Computed values

ScInO (R$\bar{3}$m, no. 166), (10$\bar{1}$1) surface, 11.8 Å thick film | r2SCAN meta-GGA | mean NN distance: 2.307 Å | distance between the top and bottom atomic planes of the slab: 10.35 Å | shortest interatomic distance: 2.019 Å